DFT results

Mg3Hg4Se7 in #160
functional: r2SCAN
remark: doubtful: the gap is so narrow that the bands may be crossed or inverted
calculated lowest direct bandgap: 0.105 eV

Pb3Si6C in Imm2
functional: PET-OMAD-S (machine-learned potential)
B_0: 67 GPa

Na2ZnSnSe4 in #121, I-42m configuration, 100% heteroatomic pairs
functional: SOGGA
average volume per atom: 23 Å^3/atom

Ag8Al in I4/mmm
functional: GFN1-xTB (tight binding)
remark: without LO-TO splitting
highest-frequency Γ mode without LO–TO splitting: 164 1/cm

La2Ni2O7 in #227
functional: HISS
calculated lowest direct bandgap: 1.751 eV

PtCo2Ni2Al5 in #160
functional: PET-OMat-S (machine-learned potential)
G_Hill: 45.23 GPa
VRH Young's modulus: 124.3 GPa
elastic tensor component C11: 276.3 GPa
elastic tensor component C12: 122.0 GPa
elastic tensor component C13: 94.72 GPa
elastic tensor component C33: 301.5 GPa

BaZrF6 in #225
functional: PBEsol
calculated bandgap energy: 7.1 eV

Cd2HfTiO6 in #146, -1.5% [0001] uniaxial strain
functional: HSE06
remark: doubtful
orientationally averaged effective hole mass (harmonic average): 1.395 m0

NbS3-I in #2, [100], [010] shear strain component = +4.5%
functional: GFN1-xTB (tight binding)
remark: doubtful
strain-induced change in total energy: 2.858 meV/atom
stress in shear: 1.246 GPa

PbFI, 2D sheet, ΔL/L_0 = +2% along the in-plane direction orthogonal to a shortest lattice vector, other dimensions clamped
functional: LDA
EA: 4.6 eV

B5PAs3Sb in R3m, +1% biaxial strain in the (10-10) plane
functional: HSE06
calculated lowest direct bandgap: 2.274 eV
strain-induced change in total energy: 3.048 meV/atom
mean in-plane normal stress in the tension-positive convention: 3.489 GPa

Ca4PSe2Cl in #139
functional: r2SCAN
B_0: 47 GPa